According to one-shot HSE06 on r²SCAN+rVV10 orbitals and geometries, an unsupported 6-cation-layer HfO2 (100) slab cleaved from the centrosymmetric orthorhombic Pbcn phase (hkl in the 4.9 × 5.7 × 5.2 Å cell setting, 1 H2O/30 Å² adsorbed on each face) (remark: this method missed its lab check; sensitive to the arrangement of H; the k-mesh can miss a band edge) has an ionisation energy (from the bulk band edge, mean of both faces) of 8.26 eV. At the r²SCAN+rVV10 level, a vacuum-separated ZrO2 (010) slab containing 6 cation layers and constructed from the monoclinic structure (space group P21/c) (biaxially strained by +3%, no adsorbates) (remark: the same calculation in HSE06 missed its lab check; the k-mesh can miss a band edge) shows an ionisation energy (from the bulk band edge, mean of both faces) of 8.11 eV. At the r²SCAN+rVV10 level, a polar o-phase (Pca21) Hf0.5Zr0.5O2 (100) film with 6 layers of metal ions and vacuum on both sides ([001] polar axis, layer-by-layer Hf/Zr ordering, peroxide-type O adsorption on both faces (2 added O per face per 26 Å²)) (remark: the same calculation in HSE06 missed its lab check; the k-mesh can miss a band edge) shows an ionisation energy (from the bulk band edge, polarization's positive face) of 8.97 eV and an ionisation energy (from the bulk band edge, polarization's negative face) of 9.12 eV.